ordered Sr0.5Ca0.5TiO3 in I-42m, no. 121, [110] axis strained by +1%, remaining dimensions unchanged
functional: PBE
calculated energy gap: 2.1 eV

WMo2ReS8 in P3m1, no. 156
functional: r2SCAN
remark: doubtful: it includes the strain energy of another functional's geometry
ΔEf: -0.8 eV per atom

ordered Ba0.5Sr0.5Ti0.5Zr0.5O3 in Pmmm, no. 47
functional: PBEsol
calculated min. direct gap: 2.416 eV

CaLa2Zr in P-3m1
functional: PBEsol
ΔEf: 0.2 eV per atom

β-NaFeO2-type lithium indium diselenide, (010) plane strained biaxially by -3%
functional: PBEsol
harmonic mean of the directional hole effective masses: 0.434 m0
E(ε) − E(0): 7.337 meV/atom
mean biaxial stress (tension positive): -1.374 GPa

Ba2TiNbO6 in Fm-3m, no. 225, pressure: 8 GPa
functional: PBEsol
volume: 13 Å3/atom

Cs2Fe3TiF12 in C2/m, no. 12
functional: r2SCAN
total magnetic moment per atom: 0.2 μ_B/atom

ordered Mo0.5W0.5N in P-6m2, no. 187, 12% unlike-species pairs, P-6m2 ordering
functional: r2SCAN
electronic density of states near the Fermi level (within about 0.4 eV): 0.434 states/eV per atom

Ga2AsCl in Pmn2_1, no. 31
functional: WC
remark: doubtful
CBM effective mass: 0.43 m0

paraelectric lithium niobate
functional: PBEsol
remark: doubtful
CBM effective mass: 0.57 m0

Li2OsFeN6 in R-3, at 4 GPa
functional: LDA
total magnetic moment per atom: 0.0 μ_B/atom

SbVS4 in P6_3/mmc, no. 194, using the SbVSe4 cell parameters
functional: vdW-DF-C09
electronic density of states near the Fermi level (within about 0.4 eV): 0.663 states/eV per atom
near-EF spin polarization: 53.67 %
maximum site-projected spin moment: 1.219 μ_B

Bi3Sb5 in R3m, no. 160
functional: SevenNet-l3i5 (machine-learned potential)
remark: without LO-TO splitting
maximum zone-center phonon frequency (no LO-TO splitting): 142 cm-1

CoNi5O6 in P-3m1, no. 164
functional: rigid-ion Morse (force field)
remark: without LO-TO splitting
maximum zone-center phonon frequency (no LO-TO splitting): 717 cm-1

HfMoN2 in P-6m2, no. 187
functional: PBEsol
ΔEf: -1.0 eV per atom

TiSi2 in Fm-3m
functional: LDA
remark: doubtful: it includes the strain energy of another functional's geometry
structural energy difference relative to the Fddd form: 750.5 meV/atom

CdPbSe2 in P4mm, no. 99, pressure: 2 GPa
functional: vdW-DF-cx
electronic density of states near the Fermi level (within about 0.2 eV): 0.212 states/eV per atom
⟨vF⟩: 3.510 10⁵ m/s

chromium(II) oxide in P4_2/mmc, no. 131, (001) plane strained biaxially by -1.6%
functional: r2SCAN
unit cell dimension a: 2.890 Å
unit-cell edge length c: 5.439 Å
mass per unit volume: 4.969 g/cm3
mean NN distance: 1.984 Å
shortest bond length from Cr to its first coordination sphere: 1.984 Å
longest Cr bond length in the first coordination shell: 1.984 Å

YSc4AlN6 in P4mm, no. 99, (001)-plane biaxial strain: +2%, cell clamped out of plane
functional: MACE-MPA-0 (machine-learned potential)
E(ε) − E(0): 11.77 meV/atom
mean biaxial stress (tension positive): 7.648 GPa

Sr3TiMoO7 in I4mm, no. 107, (100) plane strained biaxially by +1%
functional: PBE
electronic density of states near the Fermi level (within about 0.4 eV): 0.232 states/eV per atom
E(ε) − E(0): 2.271 meV/atom
mean biaxial stress (tension positive): 2.891 GPa

MgNi3O4 in R-3m
functional: PBEsol
elastic stiffness c44: 113.5 GPa
maximum site-projected spin moment: 1.251 μ_B
Poisson's ratio (Voigt–Reuss–Hill average): 0.301
longitudinal sound velocity vl (polycrystalline): 7.347 km/s
transverse acoustic velocity vT in polycrystalline form: 3.922 km/s
Debye temperature from elastic constants: 630.9 K

Sc2InGa3N6 in Pm, +1% biaxial strain in the (001) plane
functional: PBEsol
calculated energy gap: 0.3 eV

ordered CdSn0.5Si0.5O3 in R3, no. 146
functional: PET-OMat-S (machine-learned potential)
volume: 12 Å3/atom

ordered Ge1.5Si1.5N4 in P-6, no. 174, (0001) plane strained biaxially by +1.2%
functional: PET-OMat-S (machine-learned potential)
volume: 12 Å3/atom